First-principles data

shorted SrNbO₃(001)/KNbO₃(001)/SrNbO₃(001) MFM stack (tetragonal P4mm ferroelectric, SrO electrode termination), 17 cation planes thick, ending in NbO2, cubic perovskite SrNbO3 strained to fit the film, started as one domain, polarity named as it started, at the interface that the polarization points away from by r²SCAN+rVV10 (remark: not checked against measurements; the film split into two opposed domains, so its polarization and field are only means) -> areal density of contacts from the film's Nb to the electrode's O 6.3 per nm², shortest length of contacts from the film's Nb to the electrode's O 2.17 Å, mean length of contacts from the film's Nb to the electrode's O 2.17 Å, areal density of contacts from the film's O to the electrode's Sr 25.4 per nm², shortest length of contacts from the film's O to the electrode's Sr 2.64 Å, mean length of contacts from the film's O to the electrode's Sr 2.64 Å